According to PBEsol+DMFT, LaFeCN [P4/nmm] has a largest lasting moment of a d shell in the paramagnet of 0.267 μB and a largest instantaneous moment of a d shell of 1.759 μB.
At the PBEsol+DMFT level, the Ni-Li compound Ni7Li5 [Pmm2] shows a largest lasting moment of a d shell in the paramagnet of 0.264 μB, a largest instantaneous moment of a d shell of 0.997 μB and a mass enhancement of the quasiparticles of 2.055.
At the PBEsol+DMFT level, vanadium molybdenum tantalum sulfide (VMo2TaS8) [Pmm2] shows a largest lasting moment of a d shell in the paramagnet of 0.279 μB and a largest instantaneous moment of a d shell of 1.796 μB.
According to PBEsol+DMFT, a neutral Mg vacancy (V_{Mg}) (site 1 of 3) in magnesium chromium nickel oxide (Mg6CrNiO8) [P4/mmm] (32-atom supercell) has a largest lasting moment of a d shell in the paramagnet of 2.955 μB and a largest instantaneous moment of a d shell of 3.078 μB.
At the PBEsol+DMFT level, Ti5Ge3O [P63/mcm] shows a largest lasting moment of a d shell in the paramagnet of 0.148 μB and a largest instantaneous moment of a d shell of 1.644 μB.
At the PBEsol+DMFT level, calcium nickel ruthenium oxide (CaNi2RuO6) [R3] shows a largest lasting moment of a d shell in the paramagnet of 2.167 μB and a largest instantaneous moment of a d shell of 2.578 μB.
According to PBEsol+DMFT, a Zn-on-Ni substitution (Zn_{Ni}) in zirconium nickel antimonide (Zr5NiSb3) [P6_3/mcm] (1/4 substitution) has a largest lasting moment of a d shell in the paramagnet of 0.072 μB and a largest instantaneous moment of a d shell of 1.046 μB.
According to PBEsol+DMFT, a (001)-oriented surface of chromium monosilicide (CrSi) [P4/nmm] (10.3 Å thick film) has a largest lasting moment of a d shell in the paramagnet of 2.981 μB and a largest instantaneous moment of a d shell of 3.385 μB.
At the PBEsol+DMFT level, CoNiIr2 [P4/mmm] shows a largest lasting moment of a d shell in the paramagnet of 0.694 μB, a largest instantaneous moment of a d shell of 1.603 μB and a mass enhancement of the quasiparticles of 1.552.
According to PBEsol+DMFT, barium niobium oxide (Ba2NbO4) [I4/mmm] has a largest lasting moment of a d shell in the paramagnet of 0.398 μB, a largest instantaneous moment of a d shell of 1.484 μB and a mass enhancement of the quasiparticles of 1.404.
According to PBEsol+DMFT, N substituting for O (next to 1 Fe and 1 Ti) in SrBiFeTiO6 [R3] (1 in 24) (remark: not the ground state) has a largest lasting moment of a d shell in the paramagnet of 4.671 μB and a largest instantaneous moment of a d shell of 4.702 μB.
According to PBEsol+DMFT, manganese aluminum silicide (MnAlSi) [Pnma] has a largest lasting moment of a d shell in the paramagnet of 0.038 μB and a largest instantaneous moment of a d shell of 1.725 μB.
According to PBEsol+DMFT, scandium titanium manganese silicide (Sc2TiMnSi2) [P-4m2] has a largest lasting moment of a d shell in the paramagnet of 0.928 μB, a largest instantaneous moment of a d shell of 2.206 μB and a mass enhancement of the quasiparticles of 1.422.
At the PBEsol+DMFT level, a neutral Ni vacancy (V_{Ni}) (site 1 of 4) in Ta-Fe-Ni compound TaFe2Ni9 [P4/mmm] (48-atom supercell) shows a largest lasting moment of a d shell in the paramagnet of 2.641 μB and a largest instantaneous moment of a d shell of 2.820 μB.
According to PBEsol+DMFT, Cr substituting for Fe (next to 8 Fe) in Fe6Si [R-3m] (1 in 24) has a largest lasting moment of a d shell in the paramagnet of 2.206 μB and a largest instantaneous moment of a d shell of 2.536 μB.
At the PBEsol+DMFT level, an Al-on-In substitution (Al_{In}) in titanium indium tin carbide (Ti4InSnC2) [P-6m2] (1/4 substitution) shows a largest lasting moment of a d shell in the paramagnet of 0.086 μB and a largest instantaneous moment of a d shell of 1.580 μB.
According to PBEsol+DMFT, a Cu-on-Mn substitution (Cu_{Mn}) in Cr-Mn-Pt compound CrMn2Pt [P4/mmm] (25% Cu doping) has a largest lasting moment of a d shell in the paramagnet of 3.271 μB and a largest instantaneous moment of a d shell of 3.586 μB.
According to PBEsol+DMFT, cobalt monocarbide (CoC) [Fm-3m] has a largest lasting moment of a d shell in the paramagnet of 0.141 μB, a largest instantaneous moment of a d shell of 1.406 μB and a mass enhancement of the quasiparticles of 1.250.
According to PBEsol+DMFT, A15 iron has a largest lasting moment of a d shell in the paramagnet of 1.862 μB and a largest instantaneous moment of a d shell of 2.413 μB.
According to PBEsol+DMFT, neutral Ir on the Ta site (Ir_{Ta}) in Ta-Mn-Ir-Rh compound TaMnIrRh [I-4m2] (32-atom supercell) has a largest lasting moment of a d shell in the paramagnet of 3.225 μB and a largest instantaneous moment of a d shell of 3.469 μB.
According to PBEsol+DMFT, a Ta-on-Sn substitution (Ta_{Sn}) in L12 Ni3Sn [Pm-3m] (1/8 substitution) has a largest lasting moment of a d shell in the paramagnet of 0.061 μB and a largest instantaneous moment of a d shell of 0.993 μB.
At the PBEsol+DMFT level, a neutral Mn vacancy (V_{Mn}) in L12 MnPd3 [Pm-3m] (32-atom supercell) shows a largest lasting moment of a d shell in the paramagnet of 4.152 μB and a largest instantaneous moment of a d shell of 4.228 μB.
At the PBEsol+DMFT level, Pb substituting for Al in TiCo2Al2 [I4/mmm] (1 in 10) shows a largest lasting moment of a d shell in the paramagnet of 0.654 μB and a largest instantaneous moment of a d shell of 1.661 μB.
At the PBEsol+DMFT level, the Ta-Cr-Co compound Ta2CrCo [P4/mmm] shows a largest lasting moment of a d shell in the paramagnet of 0.389 μB, a largest instantaneous moment of a d shell of 1.777 μB and a mass enhancement of the quasiparticles of 1.359.
At the PBEsol+DMFT level, a (11-20)-oriented surface of Ir-Co-Zn compound Ir2CoZn [R3m] (5.4 Å thick film) shows a largest lasting moment of a d shell in the paramagnet of 1.314 μB, a largest instantaneous moment of a d shell of 1.784 μB and a mass enhancement of the quasiparticles of 2.675.
At the PBEsol+DMFT level, a neutral Se vacancy (V_{Se}) in zirconium cobalt selenide (Zr6CoSe2) [P31m] (27-atom supercell) shows a largest lasting moment of a d shell in the paramagnet of 0.125 μB and a largest instantaneous moment of a d shell of 1.455 μB.
According to PBEsol+DMFT, the Zr-Rh-Ga compound ZrRhGa [Amm2] has a largest lasting moment of a d shell in the paramagnet of 0.038 μB, a largest instantaneous moment of a d shell of 1.221 μB and a mass enhancement of the quasiparticles of 1.032.
According to PBEsol+DMFT, neutral Ta on the vanadium site (Ta_{V}) (site 2 of 2) in tantalum tungsten vanadium sulfide (TaWV2S8) [Pmm2] (24-atom supercell) has a largest lasting moment of a d shell in the paramagnet of 0.851 μB and a largest instantaneous moment of a d shell of 1.935 μB.
According to PBEsol+DMFT, the (001) surface of TaV2N [C2/m] (8.4 Å film) has a largest lasting moment of a d shell in the paramagnet of 1.457 μB, a largest instantaneous moment of a d shell of 2.356 μB and a mass enhancement of the quasiparticles of 2.031.
According to PBEsol+DMFT, yttrium osmium nickel silicide (Y2OsNiSi4) [Pm] has a largest lasting moment of a d shell in the paramagnet of 0.040 μB, a largest instantaneous moment of a d shell of 0.970 μB and a mass enhancement of the quasiparticles of 1.024.
According to PBEsol+DMFT, YCo3Ga2 [P6/mmm] has a largest lasting moment of a d shell in the paramagnet of 0.494 μB and a largest instantaneous moment of a d shell of 1.501 μB.
At the PBEsol+DMFT level, a neutral Mo vacancy (V_{Mo}) in TaMo2CN2 [P-6m2] (24-atom supercell) shows a largest lasting moment of a d shell in the paramagnet of 0.180 μB and a largest instantaneous moment of a d shell of 1.729 μB.